First-principles data

formula & symmetry & functional & density [g/cm³] & energy above competing phases [meV/atom] & cohesive energy [eV/atom] \\
\hline
SrGa4Se7 & Pmn21, No. 31 & r2SCAN+rVV10 & 4.89 & 43 & 3.72 \\